Calculated properties

Within r2SCAN, SrAu2S4 in I41/a (at 600 K) is found to have a phonon frequency below which 50% of the heat is carried for a grain size of 100 nm of 41 1/cm and a phonon frequency below which 90% of the heat is carried for a grain size of 100 nm of 92 1/cm.

Within r2SCAN, L10 PtV (for T = 600 K) is found to have a phonon frequency below which 50% of the heat is carried for a grain size of 100 nm of 112 1/cm and a phonon frequency below which 90% of the heat is carried for a grain size of 100 nm of 198 1/cm.

orthorhombic CrMnSb$_{2}$O$_{8}$ in Cmmm (for T = 300 K) was studied in r2SCAN+U, where its phonon frequency below which 50% of the heat is carried for a grain size of 100 nm equals 141 1/cm and its phonon frequency below which 90% of the heat is carried for a grain size of 100 nm equals 308 1/cm.

trigonal indium tin selenide (InSnSe) in P-3m1 (for T = 300 K) was studied in r2SCAN+rVV10, where its phonon frequency below which 50% of the heat is carried for a grain size of 100 nm equals 45 1/cm and its phonon frequency below which 90% of the heat is carried for a grain size of 100 nm equals 72 1/cm.

Within r2SCAN, 18H-SiC in P3m1 (at 300 K) is found to have a phonon frequency below which 50% of the heat is carried for a grain size of 100 nm of 299 1/cm and a phonon frequency below which 90% of the heat is carried for a grain size of 100 nm of 460 1/cm.

Within r2SCAN, Li2EuSiO4 in P3121 (at 600 K) is found to have a phonon frequency below which 50% of the heat is carried for a grain size of 100 nm of 59 1/cm and a phonon frequency below which 90% of the heat is carried for a grain size of 100 nm of 239 1/cm.

Within r2SCAN, monoclinic Cu$_{2}$Si$_{2}$AsP$_{3}$ in C2 (for T = 300 K) is found to have a phonon frequency below which 50% of the heat is carried for a grain size of 100 nm of 68 1/cm and a phonon frequency below which 90% of the heat is carried for a grain size of 100 nm of 152 1/cm.

Within r2SCAN, cubic MgHfIrAl intermetallic in F-43m (for T = 600 K) is found to have a phonon frequency below which 50% of the heat is carried for a grain size of 100 nm of 71 1/cm and a phonon frequency below which 90% of the heat is carried for a grain size of 100 nm of 130 1/cm.

gamma′-gallium selenide (for T = 600 K) was studied in r2SCAN+rVV10, where its phonon frequency below which 50% of the heat is carried for a grain size of 100 nm equals 60 1/cm and its phonon frequency below which 90% of the heat is carried for a grain size of 100 nm equals 110 1/cm.

NaGeTaO5 in C2/c (at 300 K) was studied in r2SCAN, where its phonon frequency below which 50% of the heat is carried for a grain size of 100 nm equals 78 1/cm and its phonon frequency below which 90% of the heat is carried for a grain size of 100 nm equals 509 1/cm.

Within r2SCAN, K2Ti(IO3)6 in R-3, no. 148 (absolute temperature 600 K) is found to have a phonon frequency below which 50% of the heat is carried for a grain size of 100 nm of 42 1/cm and a phonon frequency below which 90% of the heat is carried for a grain size of 100 nm of 321 1/cm.

orthorhombic calcium bismuth tin oxide (CaBi$_{2}$SnO$_{8}$) in Cmmm (for T = 600 K) was studied in r2SCAN, where its phonon frequency below which 50% of the heat is carried for a grain size of 100 nm equals 73 1/cm and its phonon frequency below which 90% of the heat is carried for a grain size of 100 nm equals 207 1/cm.

Within r2SCAN+rVV10, BaGa2GeSe6 in P1 (at 300 K) is found to have a phonon frequency below which 50% of the heat is carried for a grain size of 100 nm of 32 1/cm and a phonon frequency below which 90% of the heat is carried for a grain size of 100 nm of 113 1/cm.

tetragonal Sr$_{2}$TeF$_{2}$ in I4/mmm (for T = 300 K) was studied in r2SCAN, where its phonon frequency below which 50% of the heat is carried for a grain size of 100 nm equals 75 1/cm and its phonon frequency below which 90% of the heat is carried for a grain size of 100 nm equals 237 1/cm.

Within r2SCAN, Gd7O12 in R-3 (at 600 K) is found to have a phonon frequency below which 50% of the heat is carried for a grain size of 100 nm of 52 1/cm and a phonon frequency below which 90% of the heat is carried for a grain size of 100 nm of 148 1/cm.

Within r2SCAN, tetragonal SrLi$_{2}$GeS$_{4}$ in I-42m (for T = 600 K) is found to have a phonon frequency below which 50% of the heat is carried for a grain size of 100 nm of 66 1/cm and a phonon frequency below which 90% of the heat is carried for a grain size of 100 nm of 187 1/cm.

CdI2-type titanium dichloride (for T = 300 K) was studied in r2SCAN+U+rVV10, where its phonon frequency below which 50% of the heat is carried for a grain size of 100 nm equals 75 1/cm and its phonon frequency below which 90% of the heat is carried for a grain size of 100 nm equals 128 1/cm.

CoMn3O8 in P63mc (at 600 K) was studied in r2SCAN+U, where its phonon frequency below which 50% of the heat is carried for a grain size of 100 nm equals 118 1/cm and its phonon frequency below which 90% of the heat is carried for a grain size of 100 nm equals 263 1/cm.

Within r2SCAN+U, pyrochlore Ni$_{2}$Hg$_{2}$OF$_{6}$ (for T = 300 K) is found to have a phonon frequency below which 50% of the heat is carried for a grain size of 100 nm of 53 1/cm and a phonon frequency below which 90% of the heat is carried for a grain size of 100 nm of 295 1/cm.

triclinic strontium tungsten nitride (SrWN$_{3}$) in P1 (for T = 300 K) was studied in r2SCAN, where its phonon frequency below which 50% of the heat is carried for a grain size of 100 nm equals 82 1/cm and its phonon frequency below which 90% of the heat is carried for a grain size of 100 nm equals 160 1/cm.

rhombohedral bismuth indate in R-3 (for T = 300 K) was studied in r2SCAN, where its phonon frequency below which 50% of the heat is carried for a grain size of 100 nm equals 57 1/cm and its phonon frequency below which 90% of the heat is carried for a grain size of 100 nm equals 272 1/cm.

Within r2SCAN+U+rVV10, CsVCl3 in P63/mmc (at 300 K) is found to have a phonon frequency below which 50% of the heat is carried for a grain size of 100 nm of 94 1/cm and a phonon frequency below which 90% of the heat is carried for a grain size of 100 nm of 249 1/cm.

Ge3Te2Se in P3m1 (at 600 K) was studied in r2SCAN+rVV10, where its phonon frequency below which 50% of the heat is carried for a grain size of 100 nm equals 53 1/cm and its phonon frequency below which 90% of the heat is carried for a grain size of 100 nm equals 123 1/cm.

Within r2SCAN+U, Ag2NiMnO4 in P2/m (at 600 K) is found to have a phonon frequency below which 50% of the heat is carried for a grain size of 100 nm of 133 1/cm and a phonon frequency below which 90% of the heat is carried for a grain size of 100 nm of 302 1/cm.